Relaxed structures from a DFT study of these cases:
- C on O's site with added F near the interface of amorphous SiO2 on amorphous InGaZnO4
- C on O's site near the interface of amorphous SiO2 on amorphous InGaZnO4

They can include metastable forms and reference structures, such as a clean host or a free molecule. Learned potentials proposed many of the starting structures, and made any amorphous part.

A periodic cell (CGa20In20O149Si35Zn20, charge +2), relaxed in r2SCAN:
245
Lattice="11 0 0 0 11 0 0 0 26.3236" pbc="T T T"
O 6.892 4.486 0.035
Si 9.3 10.023 0.115
O 7.601 9.927 0.227
O 4.632 10.237 0.18
O 9.776 0.49 0.424
O 6.689 1.844 0.426
Zn 8.848 2.077 0.441
Zn 0.431 5.685 0.443
O 2.144 2.53 0.638
O 4.63 3.732 0.555
O 1.542 7.36 0.557
Ga 6.215 0.102 0.71
In 5.412 5.754 0.926
O 9.543 6.012 0.86
O 1.97 10.385 0.888
O 6.641 7.416 1.143
O 9.997 9.006 1.217
Zn 3.023 3.876 1.897
In 8.617 7.471 1.89
Ga 0.799 8.549 1.896
O 9.041 3.269 1.968
In 1.956 1.086 2.107
O 1.062 4.656 2.088
O 5.945 10.825 2.495
Ga 10.66 3.554 2.727
O 4.273 5.394 2.682
Zn 4.519 9.418 2.715
O 2.455 8.464 2.924
O 10.794 7.292 3.004
O 0.361 1.9 3.13
Zn 7.768 2.476 3.098
O 5.925 2.867 3.195
O 3.351 10.911 3.342
O 3.083 2.53 3.401
Zn 3.59 6.984 3.639
O 8.101 8.552 3.629
Zn 0.793 5.809 3.704
O 0.263 9.872 3.728
Ga 5.53 4.536 3.837
Zn 7.367 10.325 3.783
O 6.984 5.679 3.891
O 8.432 0.953 4.044
In 4.977 1.187 4.012
O 5.014 8.207 4.207
Ga 2.07 9.882 4.222
O 10.343 4.519 4.364
In 10.488 0.71 4.608
In 9.966 8.275 4.662
Zn 6.789 7.452 4.83
O 2.304 6.137 4.887
Ga 2.477 2.185 5.136
O 6.093 10.809 5.241
In 8.427 4.978 5.284
O 1.582 0.566 5.375
O 4.711 4.63 5.486
O 7.17 3.332 5.634
O 8.689 6.988 5.822
O 2.63 9.089 5.787
O 9.326 10.054 5.812
O 4.145 1.814 5.881
Zn 4.97 9.3 5.974
O 10.012 2.072 6.12
O 1.816 3.599 6.14
Zn 10.891 3.77 6.242
Ga 1.958 7.452 6.228
In 7.873 1.481 6.294
Ga 3.108 4.949 6.346
O 0.167 7.6 6.264
C 8.393 10.359 6.608
Ga 5.632 3.646 6.806
O 6.223 7.917 6.872
O 9.479 4.827 7.213
In 1.96 10.525 7.32
O 2.955 6.475 7.388
Ga 9.99 6.663 7.429
Ga 4.46 1.002 7.632
O 6.056 1.92 7.619
O 4.235 10.173 7.599
Ga 7.608 8.848 7.697
O 10.997 0.017 7.838
O 6.556 4.99 7.777
O 3.903 3.942 7.903
O 2.702 1.271 8.235
Zn 10.321 1.737 8.151
O 8.454 2.278 8.397
Zn 5.742 6.704 8.427
O 9.173 8.041 8.411
Ga 2.386 3.017 8.6
Ga 7.959 4.081 8.631
O 1.497 8.903 8.619
Zn 10.53 9.357 8.552
O 0.553 3.263 8.737
O 0.4 6.197 8.695
Ga 6.782 1.532 9.429
In 2.315 7.031 9.38
O 6.938 9.351 9.369
O 4.389 7.687 9.485
Ga 10.815 4.734 9.632
O 5.038 0.765 9.701
In 4.818 9.66 9.714
Zn 4.869 4.17 9.862
O 8.984 4.949 9.902
O 6.639 3.347 9.959
O 3.2 3.054 10.313
O 6.348 6.208 10.451
Zn 1.253 9.696 10.481
O 3.533 5.599 10.56
O 10.42 10.371 10.594
O 7.746 0.72 10.784
In 8.381 9.641 10.874
O 3.068 10.161 10.967
In 3.361 1.186 11.157
Ga 7.988 5.878 11.228
O 1.573 7.931 11.242
O 0.586 4.988 11.299
O 9.815 2.541 11.377
Ga 4.824 6.733 11.372
Zn 2.425 4.327 11.566
O 9.035 7.333 11.643
Ga 10.648 0.934 11.726
In 7.779 2.641 11.838
O 1.365 1.556 11.955
O 4.86 8.453 12.125
O 5.738 2.407 12.338
In 0.244 6.87 12.428
Zn 10.618 3.833 12.598
O 7.646 4.639 12.561
O 7.634 9.479 12.783
In 2.84 8.853 12.927
O 4.608 5.672 13.09
O 3.674 1.124 13.239
O 9.992 10.993 13.226
O 2.49 4.135 13.484
O 2.241 6.819 13.522
Zn 8.584 7.902 13.542
Si 5.214 1.527 13.631
O 10.249 5.482 13.634
Ga 5.844 9.187 13.592
O 6.013 0.105 13.734
Zn 7.994 0.178 13.728
O 10.474 8.38 13.682
O 1.432 10.155 13.744
In 6.06 4.26 13.946
In 1.915 2.005 14.045
O 8.288 2.07 13.977
Si 3.179 5.563 13.963
O 10.892 2.666 14.121
Si 10.887 9.892 14.086
O 6.788 7.8 14.454
O 4.173 9.168 14.599
O 5.316 2.56 14.837
Si 9.506 2.546 14.972
Si 9.821 5.442 15.203
O 9.112 4.024 15.508
O 3.532 5.57 15.529
O 8.759 6.657 15.472
O 6.439 5.351 15.57
O 10.356 10.077 15.612
Si 7.112 6.767 15.691
O 2.145 1.996 16.02
O 0.144 5.621 16.091
O 9.749 1.555 16.213
Si 4.109 9.67 16.169
O 5.419 10.59 16.336
O 2.776 10.488 16.534
O 7.931 10.753 16.489
Si 9.532 0.01 16.643
O 4.455 3.692 17.119
Si 3.67 5.077 17.074
O 6.728 7.437 17.102
Si 2.513 0.974 17.187
O 4.275 8.437 17.179
Si 6.563 0.157 17.305
O 6.378 1.754 17.468
Si 0.635 5.491 17.621
O 2.159 4.953 17.664
Si 5.331 7.475 17.937
O 3.845 1.367 18.04
Si 5.017 2.481 17.999
O 4.549 6.072 18.004
O 10 10.722 18.146
O 1.324 0.908 18.276
O 0.569 6.985 18.252
O 10.62 4.518 18.433
O 6.517 10.479 18.775
Si 10.944 0.688 19.055
O 10.081 2.045 19.241
O 5.781 8.031 19.398
O 5.387 3.039 19.479
O 2.584 8.111 19.589
Si 10.342 3.559 19.705
Si 1.141 7.38 19.7
Si 5.888 9.568 19.949
O 4.353 9.935 20.34
O 3.117 3.991 20.404
O 0.232 0.023 20.489
O 1.335 6.02 20.542
O 0.148 8.385 20.489
O 0.645 3.506 20.649
O 9.091 4.104 20.612
Si 4.689 3.822 20.687
O 5.258 5.331 20.881
Si 3.311 8.818 20.86
Si 1.767 4.563 21.055
Si 0.583 9.705 21.339
O 6.723 9.739 21.315
O 4.005 7.634 21.747
O 2.16 9.576 21.707
O 4.898 2.995 22.064
Si 4.99 6.395 22.064
Si 8.789 3.935 22.189
O 6.448 6.978 22.408
O 7.499 3.013 22.457
O 1.918 4.702 22.657
O 10.805 9.78 22.74
O 8.881 8.001 22.849
Si 6.728 10.345 22.83
O 6.056 0.814 22.885
O 10.131 3.372 22.896
Si 6.087 2.412 22.979
O 8.507 5.367 22.973
Si 7.826 6.842 23.186
O 8.304 10.563 23.189
O 4.371 5.556 23.342
Si 9.417 9.425 23.435
Si 2.927 4.999 23.863
O 6.016 9.388 23.91
O 5.803 2.868 24.518
Si 10.541 3.366 24.459
O 0.711 2.285 24.736
O 2.987 3.597 24.7
O 2.352 6.234 24.772
O 7.531 6.85 24.798
O 9.669 9.321 25.029
O 10.873 4.847 25.073
O 2.742 9.008 25.148
O 2.913 0.821 25.155
O 9.092 3.096 25.192
Si 2.217 2.31 25.347
In 8.675 5.189 25.543
In 6.192 8.372 25.629
Si 2.732 7.48 25.735
Si 3.049 10.396 25.96
Si 5.941 3.174 26.088
O 4.29 7.232 26.219

A periodic cell (CGa20In20O149Si35Zn20, charge +2), relaxed in r2SCAN:
245
Lattice="11 0 0 0 11 0 0 0 26.3236" pbc="T T T"
Si 9.31 10.074 0.158
O 7.611 9.931 0.27
O 4.661 10.221 0.269
O 6.685 1.84 0.409
Zn 0.468 5.725 0.514
O 1.566 7.41 0.523
O 9.737 0.52 0.629
Zn 8.821 2.139 0.617
O 4.627 3.703 0.567
Ga 6.248 0.113 0.741
O 2.126 2.458 0.713
O 1.949 10.334 0.786
In 5.409 5.744 0.892
O 9.566 5.965 0.937
O 6.624 7.431 1.164
O 10.012 8.979 1.161
In 8.638 7.489 1.842
Zn 2.97 3.855 1.93
Ga 0.904 8.686 1.86
In 1.725 0.946 2.113
O 9.053 3.284 2.152
O 1.08 4.711 2.17
Zn 4.599 9.356 2.637
O 6.069 10.858 2.584
O 4.295 5.393 2.655
Ga 10.697 3.611 2.843
O 2.687 8.449 2.814
O 6.055 2.941 3.102
O 10.957 7.45 3.078
O 0.678 10.185 3.204
O 3.46 10.931 3.179
O 0.419 1.995 3.324
O 3.094 2.556 3.445
Zn 7.893 2.575 3.478
O 8.169 8.565 3.564
Zn 7.673 10.383 3.571
In 4.892 1.368 3.667
Zn 3.621 6.96 3.661
Ga 5.577 4.581 3.767
Zn 0.825 5.893 3.847
O 7.051 5.667 3.869
Ga 2.272 9.842 4.123
O 8.588 0.913 4.182
O 5.088 8.191 4.228
O 10.392 4.536 4.488
In 10.662 0.584 4.68
In 9.945 8.209 4.737
Zn 6.837 7.466 4.763
O 2.428 6.111 4.938
Ga 2.614 2.119 5.202
O 1.762 0.465 5.38
O 4.811 4.489 5.437
In 8.441 5.016 5.354
O 6.666 10.163 5.54
O 7.386 3.197 5.564
O 4.371 1.598 5.719
O 2.682 8.954 5.679
O 8.544 7.036 5.817
O 10.194 9.899 5.857
O 0.147 7.031 6.069
Zn 4.764 8.827 6.115
O 10.307 1.902 6.338
O 1.962 3.521 6.26
Zn 10.97 3.724 6.3
Ga 3.229 4.96 6.292
Ga 1.883 7.444 6.437
In 8.222 1.445 6.455
C 7.441 10.367 6.507
Ga 5.766 3.558 6.76
O 6.133 7.725 7.008
O 9.498 4.778 7.25
In 2.114 10.472 7.277
O 3.03 6.393 7.431
Ga 10.016 6.591 7.507
Ga 4.585 0.931 7.582
O 6.172 1.859 7.607
O 4.303 10.098 7.555
O 6.696 4.907 7.679
Zn 10.503 9.435 7.739
Ga 7.507 8.758 7.759
O 4.08 3.907 7.873
O 2.825 1.313 8.018
O 1.454 8.594 8.039
O 9.208 8.113 8.264
Zn 10.506 1.656 8.407
Ga 2.465 3.045 8.438
O 8.593 2.22 8.484
Zn 5.699 6.552 8.488
O 0.406 10.965 8.487
Ga 8.03 4.027 8.642
O 0.631 3.274 8.759
O 0.388 6.159 8.756
In 2.283 7.003 9.391
Ga 6.755 1.511 9.466
O 4.327 7.671 9.519
O 6.932 9.242 9.476
O 5.014 0.722 9.655
Ga 10.826 4.686 9.684
In 4.829 9.621 9.803
O 6.66 3.333 9.933
Zn 4.863 4.114 9.865
O 8.989 4.961 9.916
O 3.169 3.031 10.227
Zn 0.979 9.792 10.168
O 6.29 6.157 10.437
O 3.502 5.561 10.554
O 7.665 0.725 10.839
O 2.879 10.168 10.757
In 8.375 9.664 10.932
O 10.303 10.441 10.853
In 3.203 1.165 11.061
O 1.397 8.051 11.064
Ga 7.949 5.875 11.225
O 0.569 5.014 11.334
Ga 4.765 6.748 11.35
O 9.78 2.582 11.42
Zn 2.387 4.275 11.523
O 8.968 7.348 11.645
Ga 10.587 0.976 11.883
In 7.751 2.651 11.869
O 1.302 1.653 11.978
O 4.798 8.547 12.031
O 5.694 2.489 12.316
In 0.162 6.949 12.355
Zn 10.577 3.896 12.634
O 7.605 4.663 12.569
In 2.736 8.958 12.783
O 7.6 9.513 12.849
O 3.615 1.116 13.122
O 4.579 5.752 13.069
O 9.93 0.095 13.425
O 2.47 4.193 13.45
O 2.208 6.893 13.372
Si 5.133 1.557 13.557
O 10.229 5.553 13.641
Zn 8.527 7.915 13.563
Ga 5.781 9.225 13.554
O 5.953 0.155 13.69
O 10.419 8.431 13.676
O 1.374 10.201 13.733
Zn 7.926 0.207 13.85
In 5.982 4.266 13.916
Si 3.127 5.646 13.9
In 1.909 2.077 14.028
O 8.222 2.128 14.018
O 10.857 2.712 14.135
Si 10.845 9.922 14.147
O 6.653 7.762 14.381
O 4.094 9.221 14.52
O 5.148 2.579 14.778
Si 9.471 2.582 14.988
Si 9.767 5.497 15.199
O 8.664 6.694 15.417
O 9.094 4.067 15.525
O 3.438 5.656 15.481
O 6.375 5.332 15.556
Si 7.009 6.769 15.636
O 10.377 10.051 15.705
O 2.106 2.064 15.999
O 0.054 5.718 16.127
Si 4.051 9.704 16.097
O 9.727 1.571 16.215
O 5.393 10.581 16.29
O 7.901 10.787 16.448
O 2.744 10.555 16.476
Si 9.51 0.028 16.661
Si 3.601 5.121 17.017
O 6.636 7.468 17.035
O 4.4 3.741 17.056
O 4.184 8.468 17.113
Si 2.469 1.026 17.152
Si 6.518 0.184 17.262
O 6.316 1.782 17.4
O 2.099 4.966 17.622
Si 0.584 5.528 17.635
Si 4.969 2.535 17.943
Si 5.247 7.517 17.881
O 3.793 1.424 18.017
O 4.471 6.112 17.962
O 1.262 0.935 18.22
O 9.92 10.769 18.187
O 0.561 7.006 18.299
O 10.591 4.549 18.468
O 6.477 10.528 18.745
Si 10.916 0.719 19.058
O 10.06 2.076 19.277
O 5.722 8.075 19.332
O 5.366 3.112 19.412
O 2.596 8.086 19.637
Si 10.342 3.585 19.743
Si 1.136 7.387 19.747
Si 5.856 9.598 19.912
O 4.329 9.963 20.334
O 3.131 4.071 20.395
O 0.273 0.052 20.475
O 0.152 8.418 20.511
O 1.295 6.036 20.612
O 0.665 3.506 20.659
Si 4.705 3.876 20.653
O 9.121 4.133 20.688
O 5.295 5.374 20.885
Si 3.325 8.825 20.888
Si 1.771 4.575 21.077
Si 0.603 9.741 21.344
O 6.693 9.724 21.285
O 2.173 9.585 21.732
O 4.058 7.668 21.783
O 4.926 3.021 22.013
Si 5.019 6.406 22.096
Si 8.817 3.949 22.262
O 7.51 3.047 22.516
O 6.476 6.964 22.495
O 1.931 4.654 22.681
O 10.817 9.839 22.736
O 6.044 0.829 22.823
Si 6.723 10.363 22.789
O 8.905 8.042 22.905
Si 6.08 2.424 22.962
O 10.138 3.357 22.984
O 8.56 5.387 23.055
O 8.304 10.61 23.098
O 4.374 5.539 23.345
Si 7.873 6.865 23.252
Si 9.423 9.503 23.424
Si 2.93 4.992 23.882
O 6.055 9.433 23.924
O 5.754 2.842 24.504
Si 10.566 3.336 24.547
O 2.351 6.255 24.744
O 0.737 2.247 24.792
O 2.971 3.618 24.774
O 7.603 6.888 24.869
O 9.676 9.512 25.017
O 2.846 9.016 25.095
O 2.998 0.84 25.184
O 10.909 4.82 25.154
O 9.131 3.064 25.307
Si 2.241 2.299 25.411
In 8.713 5.173 25.586
In 6.202 8.382 25.631
Si 2.758 7.494 25.703
Si 3.098 10.39 25.945
Si 5.925 3.161 26.071
O 4.319 7.217 26.169
O 6.878 4.484 26.303

A periodic cell (CGa20In20O149Si35Zn20, charge +3, net moment 1 μB), relaxed in r2SCAN:
245
Lattice="11 0 0 0 11 0 0 0 26.3236" pbc="T T T"
O 6.876 4.439 0.016
Si 9.28 10.048 0.156
O 7.575 9.916 0.312
O 6.614 1.81 0.417
Zn 0.487 5.662 0.377
O 4.509 10.227 0.45
Zn 8.781 2.099 0.519
O 4.586 3.729 0.544
O 9.714 0.504 0.581
O 2.082 2.504 0.636
O 1.601 7.329 0.568
Ga 6.18 0.076 0.75
O 9.611 5.955 0.85
In 5.424 5.731 0.904
O 1.806 10.317 0.875
O 6.699 7.353 1.118
O 10.026 8.983 1.166
Ga 0.842 8.588 1.829
Zn 2.978 3.901 1.856
In 8.692 7.419 1.856
O 9.015 3.342 1.994
In 1.744 1.065 2.067
O 1.074 4.677 2.075
Zn 4.444 9.471 2.608
O 5.973 10.93 2.607
Ga 10.646 3.619 2.733
O 4.27 5.47 2.662
O 2.494 8.518 2.906
O 10.848 7.369 3.006
O 5.954 3.061 3.085
O 0.276 1.942 3.17
O 3.287 10.987 3.206
Zn 7.798 2.676 3.267
O 3.002 2.592 3.379
O 8.159 8.592 3.48
In 4.82 1.438 3.62
Zn 3.608 7.051 3.622
Zn 7.588 10.418 3.601
Zn 0.832 5.871 3.667
O 0.286 9.957 3.709
Ga 5.558 4.694 3.817
O 7.023 5.798 3.876
O 8.414 1.096 4.142
O 5.028 8.316 4.203
Ga 2.095 9.932 4.208
O 10.37 4.601 4.36
In 9.971 8.397 4.641
In 10.504 0.712 4.689
Zn 6.861 7.613 4.737
O 2.345 6.16 4.874
Ga 2.55 2.163 5.172
In 8.47 5.13 5.302
O 1.621 0.566 5.359
O 7.273 3.425 5.537
O 4.747 4.615 5.465
O 6.878 10.177 5.492
O 4.29 1.614 5.655
O 9.184 10.107 5.749
O 8.67 7.132 5.805
O 2.648 9.087 5.761
O 1.898 3.605 6.133
Zn 4.883 9.027 6.072
O 10.114 2.136 6.16
Zn 10.965 3.866 6.203
Ga 1.947 7.456 6.21
O 0.171 7.656 6.237
In 8.045 1.632 6.331
Ga 3.163 4.981 6.346
C 7.943 10.228 6.318
Ga 5.741 3.714 6.772
O 6.217 7.848 6.985
O 9.57 4.928 7.186
In 2.011 10.535 7.311
O 2.955 6.503 7.385
Ga 10.023 6.766 7.444
Ga 4.563 0.991 7.528
O 6.149 1.951 7.482
O 4.304 10.16 7.53
O 0.075 0.107 7.825
O 6.66 5.004 7.765
Ga 7.584 8.874 7.769
O 3.998 3.97 7.88
O 2.794 1.363 7.974
Zn 10.447 1.821 8.206
O 8.53 2.304 8.383
O 9.205 8.155 8.404
Zn 5.79 6.696 8.514
Ga 2.477 3.033 8.585
O 1.53 8.962 8.638
Zn 10.54 9.491 8.566
Ga 7.991 4.087 8.681
O 0.409 6.29 8.731
O 0.646 3.336 8.752
Ga 6.822 1.515 9.373
In 2.327 7.077 9.398
O 5.083 0.78 9.523
O 4.391 7.697 9.536
O 6.934 9.266 9.463
Ga 10.857 4.798 9.629
In 4.839 9.678 9.7
O 6.667 3.314 9.941
Zn 4.906 4.199 9.874
O 9.018 4.971 9.912
O 3.263 3.035 10.296
O 6.309 6.121 10.467
Zn 1.325 9.754 10.509
O 3.508 5.597 10.57
O 10.463 10.387 10.59
O 7.78 0.683 10.705
In 8.424 9.619 10.916
O 3.154 10.239 10.955
Ga 7.976 5.846 11.247
In 3.546 1.238 11.262
O 0.59 4.995 11.318
O 1.61 7.981 11.278
O 9.788 2.525 11.387
Ga 4.797 6.737 11.389
Zn 2.415 4.282 11.553
O 8.994 7.318 11.649
Ga 10.694 0.955 11.74
In 7.724 2.533 11.856
O 1.421 1.577 11.957
O 5.623 2.072 12.16
O 4.864 8.437 12.178
O 7.6 4.556 12.534
In 0.294 6.864 12.455
Zn 10.565 3.844 12.589
O 7.647 9.481 12.817
In 2.863 8.855 12.979
O 4.629 5.66 13.096
O 10.009 10.988 13.213
O 3.659 1.032 13.382
O 2.514 4.11 13.475
O 2.257 6.795 13.532
Si 5.221 1.45 13.637
O 10.21 5.499 13.632
Zn 8.598 7.885 13.552
Ga 5.856 9.157 13.647
O 10.48 8.372 13.667
Zn 8.019 0.128 13.832
O 1.437 10.145 13.76
O 6.037 0.056 13.873
O 8.281 2.037 13.967
In 6.119 4.366 14.026
Si 3.194 5.536 13.964
In 1.901 2 14.067
O 10.879 2.671 14.11
Si 10.889 9.884 14.082
O 6.825 7.77 14.48
O 5.431 2.602 14.71
O 4.183 9.122 14.656
Si 9.495 2.535 14.962
Si 9.828 5.431 15.218
O 9.088 4.016 15.484
O 3.569 5.547 15.523
O 8.797 6.661 15.545
O 10.32 10.059 15.595
O 6.476 5.379 15.685
Si 7.156 6.797 15.766
O 2.14 1.991 16.041
O 0.173 5.567 16.08
O 9.736 1.538 16.198
Si 4.095 9.636 16.223
O 5.409 10.539 16.418
O 7.923 10.734 16.518
O 2.768 10.476 16.556
Si 9.527 10.995 16.65
O 4.474 3.654 17.073
Si 3.701 5.051 17.07
O 6.731 7.505 17.142
Si 2.511 0.966 17.205
O 4.232 8.396 17.231
Si 6.562 0.126 17.359
O 6.374 1.726 17.49
Si 0.658 5.46 17.618
O 2.19 4.945 17.661
Si 5.017 2.47 18.007
O 4.6 6.026 18.006
Si 5.325 7.46 17.971
O 3.84 1.364 18.06
O 10.017 10.698 18.141
O 1.327 0.901 18.295
O 0.565 6.953 18.251
O 10.65 4.477 18.423
O 6.529 10.464 18.839
Si 10.945 0.669 19.061
O 10.069 2.017 19.233
O 5.763 8.005 19.438
O 5.374 3.074 19.47
O 2.568 8.041 19.627
Si 10.354 3.526 19.698
Si 1.102 7.352 19.714
Si 5.859 9.543 19.986
O 4.314 9.906 20.337
O 3.118 4.078 20.392
O 0.228 0.015 20.5
O 0.119 8.387 20.479
O 0.657 3.459 20.647
O 9.099 4.073 20.596
O 1.233 5.999 20.579
Si 4.683 3.856 20.681
O 5.301 5.341 20.915
Si 3.29 8.781 20.88
Si 1.741 4.556 21.061
Si 0.568 9.693 21.343
O 6.65 9.681 21.382
O 2.138 9.54 21.724
O 4.004 7.623 21.79
O 4.853 3 22.047
Si 4.992 6.386 22.104
Si 8.777 3.912 22.167
O 7.456 3.038 22.45
O 6.429 6.983 22.518
O 1.898 4.669 22.666
O 10.792 9.787 22.747
O 6.014 0.824 22.854
O 10.089 3.302 22.895
O 8.543 5.365 22.922
O 8.865 8.028 22.866
Si 6.695 10.363 22.858
Si 6.046 2.421 22.957
O 8.281 10.599 23.148
Si 7.864 6.821 23.187
O 4.355 5.518 23.357
Si 9.391 9.468 23.426
Si 2.914 4.951 23.865
O 6.011 9.488 24.036
O 5.753 2.855 24.503
Si 10.52 3.285 24.45
O 0.692 2.197 24.715
O 2.958 3.542 24.699
O 2.352 6.182 24.799
O 7.626 6.804 24.813
O 9.609 9.427 25.029
O 10.877 4.764 25.059
O 2.906 0.771 25.224
O 9.082 3.024 25.215
O 2.773 8.983 25.174
Si 2.186 2.261 25.347
In 8.695 5.117 25.565
In 6.293 8.296 25.613
Si 2.775 7.441 25.729
Si 2.988 10.351 26.03
Si 5.892 3.151 26.071
O 4.343 7.208 26.172

A periodic cell (CGa20In20O149Si35Zn20, charge +3, net moment 1 μB), relaxed in r2SCAN:
245
Lattice="11 0 0 0 11 0 0 0 26.3236" pbc="T T T"
Si 9.341 10.063 0.144
O 7.673 10.012 0.284
O 4.645 10.205 0.271
O 6.67 1.828 0.374
Zn 0.463 5.668 0.469
O 1.582 7.345 0.535
Zn 8.712 2.134 0.589
O 4.567 3.641 0.592
Ga 6.215 0.104 0.728
O 9.863 0.529 0.66
O 1.932 2.373 0.677
O 1.891 10.259 0.765
In 5.389 5.731 0.902
O 9.556 5.919 0.908
O 6.624 7.445 1.15
O 10.044 8.973 1.131
In 0.811 0.81 1.607
In 8.658 7.467 1.797
Zn 2.861 3.683 1.917
Ga 0.948 8.601 1.879
O 9.024 3.206 2.141
O 1.039 4.686 2.156
O 4.287 5.452 2.644
O 6.138 10.903 2.572
Ga 10.642 3.629 2.85
O 2.657 8.492 2.828
Zn 4.676 9.397 2.753
O 6.063 2.983 3.078
O 10.926 7.427 3.075
O 0.601 10.201 3.175
O 0.37 1.983 3.251
O 3.611 10.907 3.307
Zn 7.788 10.446 3.438
Zn 7.876 2.628 3.54
O 8.198 8.62 3.477
In 4.858 1.454 3.632
O 3.202 2.798 3.605
Zn 3.569 6.982 3.626
Ga 5.526 4.605 3.753
O 7.06 5.645 3.807
Zn 0.805 5.866 3.829
Ga 2.256 9.974 4.065
O 8.571 0.935 4.296
O 5.074 8.177 4.283
O 10.333 4.542 4.488
Zn 6.835 7.476 4.575
In 10.703 0.619 4.72
In 9.923 8.218 4.736
O 2.387 6.13 4.929
Ga 2.656 2.178 5.24
O 1.784 0.531 5.38
In 8.365 5.097 5.415
O 7.376 3.221 5.539
O 4.847 4.607 5.46
O 2.605 8.997 5.633
O 6.748 10.17 5.602
O 4.448 1.741 5.785
O 8.41 7.149 5.757
O 10.173 9.916 5.858
O 0.101 7.026 6.085
Zn 4.659 8.716 6.166
O 1.957 3.562 6.323
Zn 10.962 3.756 6.287
Ga 3.235 5 6.28
O 10.323 1.918 6.36
Ga 1.857 7.464 6.397
In 8.242 1.544 6.468
C 7.486 10.279 6.532
Ga 5.711 3.502 6.725
O 6.077 7.717 7.101
O 9.498 4.804 7.233
In 2.121 10.469 7.267
O 3.077 6.463 7.39
O 4.296 10.084 7.531
Ga 4.607 0.914 7.598
O 6.263 1.772 7.585
O 6.704 4.857 7.641
Ga 10.126 6.541 7.603
Zn 10.519 9.417 7.726
Ga 7.522 8.556 7.833
O 4.103 3.914 7.881
O 2.84 1.312 8.007
O 1.438 8.569 8.02
O 9.251 8.056 8.269
Zn 10.536 1.635 8.445
Ga 2.473 3.047 8.428
O 8.628 2.213 8.487
Zn 5.625 6.449 8.489
O 0.421 10.944 8.477
Ga 8.013 4.017 8.663
O 0.638 3.234 8.803
O 0.467 6.067 8.793
In 2.306 7.011 9.389
Ga 6.776 1.477 9.477
O 4.335 7.666 9.536
O 6.985 9.287 9.454
O 5.028 0.709 9.628
Ga 10.835 4.617 9.751
In 4.851 9.608 9.816
O 6.669 3.305 9.921
Zn 4.87 4.078 9.905
O 9 4.979 9.896
O 3.175 3.022 10.224
Zn 0.985 9.799 10.188
O 6.293 6.136 10.43
O 3.515 5.551 10.55
O 2.893 10.166 10.751
O 10.312 10.477 10.837
O 7.68 0.721 10.859
In 8.398 9.67 10.977
In 3.191 1.162 11.067
O 1.398 8.051 11.056
Ga 7.954 5.877 11.229
O 9.782 2.612 11.414
O 0.578 5.008 11.376
Ga 4.774 6.739 11.361
Zn 2.4 4.269 11.531
O 8.96 7.362 11.637
Ga 10.587 1.001 11.892
In 7.751 2.637 11.896
O 1.303 1.674 11.981
O 4.819 8.552 12.026
O 5.685 2.479 12.292
In 0.179 6.954 12.37
O 7.603 4.658 12.562
Zn 10.567 3.91 12.671
In 2.749 8.963 12.794
O 7.614 9.517 12.883
O 3.613 1.111 13.122
O 4.587 5.753 13.07
O 9.924 0.102 13.416
O 2.219 6.897 13.37
Si 5.132 1.557 13.546
O 2.479 4.196 13.455
O 10.204 5.577 13.645
Zn 8.532 7.904 13.58
Ga 5.788 9.224 13.566
O 5.953 0.157 13.686
O 10.421 8.441 13.665
O 1.373 10.21 13.714
Zn 7.921 0.202 13.921
In 5.989 4.274 13.931
Si 3.135 5.648 13.906
In 1.914 2.085 14.034
O 8.221 2.131 14.03
O 10.854 2.71 14.142
Si 10.846 9.933 14.138
O 6.646 7.746 14.376
O 4.098 9.215 14.522
O 5.156 2.582 14.764
Si 9.47 2.59 15.002
Si 9.762 5.511 15.211
O 8.663 6.71 15.435
O 9.094 4.077 15.53
O 3.448 5.661 15.483
O 6.387 5.328 15.572
Si 7.005 6.773 15.647
O 10.377 10.061 15.695
O 2.116 2.079 15.999
O 0.063 5.726 16.119
Si 4.047 9.702 16.102
O 9.725 1.576 16.224
O 5.396 10.571 16.29
O 7.899 10.793 16.429
O 2.741 10.563 16.464
Si 9.511 0.03 16.66
O 4.404 3.736 17.05
Si 3.601 5.115 17.019
O 6.621 7.482 17.036
Si 2.467 1.03 17.148
O 4.169 8.47 17.123
Si 6.517 0.177 17.264
O 6.312 1.775 17.407
O 2.097 4.955 17.615
Si 0.586 5.527 17.629
Si 4.965 2.532 17.946
Si 5.234 7.517 17.887
O 3.788 1.421 18.019
O 4.467 6.108 17.966
O 1.249 0.942 18.201
O 9.912 10.766 18.186
O 0.572 7.003 18.296
O 10.579 4.556 18.454
O 6.485 10.514 18.744
Si 10.908 0.728 19.047
O 10.043 2.08 19.262
O 5.716 8.066 19.34
O 5.352 3.116 19.414
O 2.603 8.071 19.646
Si 10.318 3.591 19.725
Si 1.134 7.389 19.746
Si 5.856 9.59 19.915
O 4.331 9.957 20.341
O 3.109 4.099 20.374
O 0.281 0.073 20.465
O 0.15 8.438 20.486
O 0.636 3.514 20.648
Si 4.678 3.881 20.647
O 1.265 6.048 20.634
O 9.084 4.136 20.663
O 5.29 5.367 20.905
Si 3.326 8.819 20.893
Si 1.746 4.58 21.067
O 6.689 9.711 21.295
Si 0.608 9.755 21.321
O 2.171 9.588 21.727
O 4.048 7.664 21.804
O 4.863 3.01 22.006
Si 5.001 6.396 22.113
Si 8.771 3.954 22.232
O 7.445 3.087 22.51
O 6.453 6.963 22.535
O 1.909 4.617 22.675
O 10.813 9.851 22.709
O 6.026 0.833 22.807
Si 6.718 10.374 22.786
Si 6.028 2.428 22.947
O 8.891 8.061 22.924
O 10.079 3.326 22.95
O 8.555 5.393 23.048
O 8.298 10.634 23.09
Si 7.867 6.871 23.257
O 4.347 5.518 23.354
Si 9.422 9.531 23.398
Si 2.901 4.962 23.876
O 6.069 9.464 23.953
O 5.687 2.824 24.497
Si 10.524 3.285 24.5
O 0.691 2.179 24.718
O 2.316 6.223 24.74
O 2.918 3.591 24.787
O 7.615 6.885 24.881
O 9.717 9.591 24.992
O 10.873 4.758 25.13
O 2.847 8.982 25.104
O 2.958 0.807 25.194
O 9.098 3.002 25.282
Si 2.181 2.261 25.378
In 8.679 5.131 25.557
In 6.172 8.354 25.614
Si 2.755 7.454 25.692
Si 3.08 10.36 25.957
Si 5.859 3.142 26.061
O 4.323 7.172 26.128
O 6.82 4.467 26.283
